Simulation summary

- LiNi2Si in Fm-3m: r²SCAN+SOC (remark: not checked against measurements) product ρλ of resistivity and mean free path (constant mean free path) 6.34 ×10⁻¹⁶ Ω m²
- Cu(111): C2H6* → 2 CH3*: RPBE//rev-vdW-DF2 (remark: the reactant is unbound in this method, so this means little) activation barrier from the adsorbed reactant 3.15 eV